First-principles data

PET-OMat-S (machine-learned potential) run on Eu3SnZnTe5 in R3m finished: C11 = 41.03 GPa, C12 = 39.02 GPa, C13 = 27.80 GPa, C33 = 59.66 GPa, C44 = 4.20 GPa
HISS run on Ti5WZn2 in I4/mmm (remark: doubtful: the cell is unstable against strain in DFT) finished: C11 = 217.5 GPa, C12 = 104.6 GPa, C13 = 130.0 GPa, C33 = 179.3 GPa, C44 = 128.9 GPa
r2SCAN meta-GGA run on MoGa6 in Fm-3m (remark: doubtful: the cell is unstable against strain in DFT) finished: C11 = 141.4 GPa, C12 = 77.35 GPa, C44 = -22.79 GPa
SevenNet-0 (machine-learned potential) run on KRhCl6 in R-3 (remark: doubtful: it relaxed to a cell whose proportions differ from the given one's by over 8%) finished: C11 = 6.92 GPa, C12 = 6.20 GPa, C13 = 6.33 GPa, C33 = 16.16 GPa, C44 = 1.76 GPa